Simulation summary

LuRh2 Laves phase by PBE → density 12.11 g/cm³, E_hull (compound itself excluded from the hull) -58 meV/atom, cohesive energy per atom 5.94 eV per atom, total density of states (TDOS) at E_F 0.56 per eV per atom
MnCu4In [P63mc, no. 186] by r2SCAN → density 8.55 g/cm³, E_hull (compound itself excluded from the hull) -15 meV/atom, cohesive energy per atom 3.60 eV per atom, total density of states (TDOS) at E_F 0.27 per eV per atom
PtTh2N2 [P-3m1, no. 164] by r2SCAN → density 11.60 g/cm³, E_hull (compound itself excluded from the hull) 37 meV/atom, cohesive energy per atom 7.08 eV per atom
LaAsTe [P21/m, no. 11], no spin by r2SCAN → density 6.46 g/cm³, cohesive energy per atom 4.49 eV per atom, total density of states (TDOS) at E_F 0.155 per eV per atom
Pd2TiAl [P63/mmc, no. 194], no spin by r2SCAN → density 7.75 g/cm³, cohesive energy per atom 4.84 eV per atom, total density of states (TDOS) at E_F 0.797 per eV per atom
RbLi4Pb2Cl13 [P1, no. 1] by r2SCAN+rVV10 → density 3.39 g/cm³, E_hull (compound itself excluded from the hull) 39 meV/atom, cohesive energy per atom 3.07 eV per atom
Ca3Mg4Si4 [Immm] by r2SCAN → density 2.27 g/cm³, cohesive energy per atom 3.31 eV per atom, total density of states (TDOS) at E_F 0.113 per eV per atom
SrCeN2 [R-3m, no. 166] by r2SCAN+rVV10 → density 6.25 g/cm³, E_hull (compound itself excluded from the hull) -119 meV/atom, cohesive energy per atom 5.43 eV per atom
Mg9Rh6Pt4Al2 [I4/mmm] by r2SCAN → density 8.86 g/cm³, E_hull (compound itself excluded from the hull) 23 meV/atom, cohesive energy per atom 4.50 eV per atom, total density of states (TDOS) at E_F 0.22 per eV per atom
PbBiTcO7 [P-3, no. 147] by r2SCAN+rVV10 → density 6.24 g/cm³, E_hull (compound itself excluded from the hull) 55 meV/atom, cohesive energy per atom 4.53 eV per atom
Rb2Cu9S6 [Pmm2] by r2SCAN → density 4.98 g/cm³, E_hull (compound itself excluded from the hull) 59 meV/atom, cohesive energy per atom 3.64 eV per atom, total density of states (TDOS) at E_F 0.25 per eV per atom
SnS2 [Fd-3m] by r2SCAN+rVV10 → density 4.36 g/cm³, E_hull (compound itself excluded from the hull) -84 meV/atom, cohesive energy per atom 3.73 eV per atom [experimental value: SnS2 (P-3m1): density = 4.5 g/cm³ (288 to 298 K), cohesive energy = 3.49 eV per atom (heats of formation)]
Ca2CuSi [Amm2, no. 38] by r2SCAN → density 2.96 g/cm³, cohesive energy per atom 3.54 eV per atom, total density of states (TDOS) at E_F 0.47 per eV per atom
ThCoGe2 [Cmcm] by PBEsol → density 10.06 g/cm³, total density of states (TDOS) at E_F 0.54 per eV per atom
Ba5Pd3Sn2 [Cmcm, no. 63] by r2SCAN+rVV10 → density 6.01 g/cm³, E_hull (compound itself excluded from the hull) 128 meV/atom, cohesive energy per atom 3.75 eV per atom, total density of states (TDOS) at E_F 0.73 per eV per atom
YBS3 [Pna21, no. 33] by r2SCAN+rVV10 → density 3.43 g/cm³, E_hull (compound itself excluded from the hull) 4 meV/atom, cohesive energy per atom 5.42 eV per atom
HgSnF6 [R-3, no. 148] by rev-vdW-DF2 → density 5.90 g/cm³, E_hull (compound itself excluded from the hull) -35 meV/atom
Cs2CaMgCl6 [P4/mmm, no. 123] by r2SCAN+rVV10 → density 3.19 g/cm³, E_hull (compound itself excluded from the hull) 16 meV/atom, cohesive energy per atom 3.85 eV per atom
RbPd2As2 [I4/mmm, no. 139] by r2SCAN → density 6.15 g/cm³, cohesive energy per atom 3.42 eV per atom, total density of states (TDOS) at E_F 0.481 per eV per atom
Ir2BeSi [Fm-3m, no. 225] by PBE → density 14.51 g/cm³, E_hull (compound itself excluded from the hull) -24 meV/atom, cohesive energy per atom 6.38 eV per atom, total density of states (TDOS) at E_F 0.30 per eV per atom
BaGaSnH [P3m1] by r2SCAN+rVV10 → density 5.70 g/cm³, E_hull (compound itself excluded from the hull) -16 meV/atom, cohesive energy per atom 3.41 eV per atom
TaNiGe [Pnma, no. 62] by r2SCAN → density 12.37 g/cm³, E_hull (compound itself excluded from the hull) -85 meV/atom, cohesive energy per atom 5.95 eV per atom, total density of states (TDOS) at E_F 0.45 per eV per atom
Nb12Os4O [R32, no. 155], no spin by r2SCAN → density 11.20 g/cm³, cohesive energy per atom 7.00 eV per atom, total density of states (TDOS) at E_F 0.615 per eV per atom
K2Li3InS4 [Ibam] by r2SCAN → density 2.54 g/cm³, cohesive energy per atom 3.43 eV per atom
Cs2CdO2 [I4/mmm] by r2SCAN+rVV10 → density 4.97 g/cm³, E_hull (compound itself excluded from the hull) 65 meV/atom, cohesive energy per atom 2.95 eV per atom
BaCuP [P63/mmc] by PBE → density 5.44 g/cm³, E_hull (compound itself excluded from the hull) -71 meV/atom, cohesive energy per atom 3.74 eV per atom, total density of states (TDOS) at E_F 0.14 per eV per atom
LaZrN2 [R-3m] by r2SCAN → density 7.33 g/cm³, E_hull (compound itself excluded from the hull) -30 meV/atom, cohesive energy per atom 6.56 eV per atom, total density of states (TDOS) at E_F 0.27 per eV per atom
PdPtF6 [R-3, no. 148] by r2SCAN → density 6.59 g/cm³, E_hull (compound itself excluded from the hull) -95 meV/atom, cohesive energy per atom 3.41 eV per atom
RbAu [Fm-3m, no. 225] by r2SCAN → density 5.57 g/cm³, E_hull (compound itself excluded from the hull) 79 meV/atom, cohesive energy per atom 2.33 eV per atom [experimental value: RbAu (CsCl type, Pm-3m): density = 6.78 g/cm³]
ZrSnO4 [P2/c, no. 13] by r2SCAN → density 6.21 g/cm³, E_hull (compound itself excluded from the hull) 40 meV/atom, cohesive energy per atom 6.15 eV per atom
Na3PO4 [I-42m] by r2SCAN → density 2.69 g/cm³, E_hull (compound itself excluded from the hull) 47 meV/atom, cohesive energy per atom 4.57 eV per atom [experimental value: Na3PO4 (P-421c): cohesive energy = 4.6 eV per atom (enthalpy of atomisation at 298 K)]
RbI7 [Pc, no. 7] by r2SCAN+rVV10 → density 4.49 g/cm³, cohesive energy per atom 1.80 eV per atom